Relaxed structures from a DFT study of one impact of a neutral 75 eV Ar atom on a monolayer of MoS2; incident along the normal, aimed at a point 0.1 Å from the highest atom, on a line that passes 0.10 Å from S at the top and 1.73 Å from Mo 1.6 Å below the top

They can include metastable forms, forms that only their symmetry keeps from distorting, and reference structures, such as a clean host or a free molecule. Many lattices were held, and may come from another functional. Learned potentials proposed many of the starting structures, and made any amorphous part.

A slab after an impact (36 Mo and 71 S atoms), relaxed in r2SCAN:
107
Lattice="-19.0391 0 0 -9.5196 -16.4884 0 0 0 17.1" pbc="T T F"
S -26.96 -15.571 1.916
S -20.621 -15.565 2.029
S -17.444 -15.566 2.037
S -14.266 -15.564 2.024
S -23.8 -15.548 1.973
S -11.088 -15.549 1.97
S -25.36 -12.845 1.972
S -22.199 -12.822 2.029
S -19.031 -12.822 2.044
S -15.858 -12.821 2.041
S -12.687 -12.821 2.024
S -9.525 -12.842 1.971
S -23.786 -10.082 2.028
S -20.615 -10.077 2.044
S -17.444 -10.076 2.047
S -14.272 -10.076 2.041
S -11.1 -10.082 2.025
S -7.923 -10.078 2.009
S -22.198 -7.331 2.037
S -19.028 -7.329 2.042
S -15.858 -7.328 2.042
S -12.689 -7.33 2.036
S -9.513 -7.33 2.026
S -6.334 -7.331 2.027
S -20.608 -4.58 2.025
S -17.443 -4.584 2.026
S -14.278 -4.578 2.027
S -11.101 -4.58 2.027
S -7.924 -4.579 2.026
S -4.747 -4.58 2.026
S -19.003 -1.835 1.971
S -15.881 -1.834 1.973
S -12.686 -1.829 2.011
S -9.512 -1.827 2.028
S -6.337 -1.827 2.026
S -3.161 -1.829 2.007
Mo -25.429 -14.686 3.49
Mo -9.457 -14.687 3.485
Mo -7.923 -11.946 3.532
Mo -17.443 -0.854 3.488
Mo -14.304 -0.896 3.534
Mo -1.544 -0.896 3.531
Mo -22.226 -14.655 3.574
Mo -19.037 -14.656 3.594
Mo -15.849 -14.656 3.591
Mo -12.661 -14.655 3.57
Mo -23.802 -11.927 3.573
Mo -20.622 -11.911 3.597
Mo -17.444 -11.909 3.602
Mo -14.265 -11.91 3.593
Mo -11.086 -11.928 3.57
Mo -22.208 -9.165 3.594
Mo -19.031 -9.159 3.602
Mo -15.856 -9.159 3.601
Mo -12.679 -9.165 3.592
Mo -9.509 -9.172 3.575
Mo -6.339 -9.171 3.576
Mo -20.614 -6.405 3.592
Mo -17.443 -6.405 3.595
Mo -14.273 -6.404 3.593
Mo -11.098 -6.412 3.585
Mo -7.924 -6.415 3.58
Mo -4.75 -6.412 3.585
Mo -12.694 -3.656 3.577
Mo -9.513 -3.661 3.581
Mo -6.334 -3.661 3.58
Mo -3.154 -3.656 3.574
Mo -19.018 -3.644 3.572
Mo -15.869 -3.643 3.573
Mo -11.108 -0.91 3.578
Mo -7.924 -0.914 3.585
Mo -4.739 -0.91 3.574
S -23.886 -15.574 5.09
S -20.643 -15.573 5.14
S -17.442 -15.575 5.145
S -14.243 -15.574 5.135
S -11 -15.574 5.086
S -25.427 -12.906 5.089
S -9.46 -12.908 5.086
S -22.224 -12.835 5.142
S -12.664 -12.836 5.137
S -23.806 -10.097 5.139
S -11.083 -10.098 5.137
S -7.925 -10.118 5.113
S -22.206 -7.325 5.145
S -12.681 -7.326 5.145
S -9.508 -7.338 5.134
S -6.34 -7.337 5.135
S -20.606 -4.554 5.136
S -17.444 -4.556 5.14
S -14.283 -4.556 5.139
S -11.104 -4.572 5.136
S -7.923 -4.579 5.134
S -4.743 -4.571 5.134
S -12.721 -1.81 5.116
S -9.52 -1.828 5.136
S -6.326 -1.828 5.134
S -3.128 -1.81 5.11
S -18.984 -1.746 5.088
S -15.904 -1.746 5.089
S -19.036 -12.828 5.155
S -15.85 -12.828 5.152
S -20.624 -10.078 5.155
S -17.443 -10.075 5.158
S -14.263 -10.079 5.152
S -19.031 -7.32 5.153
S -15.856 -7.32 5.153
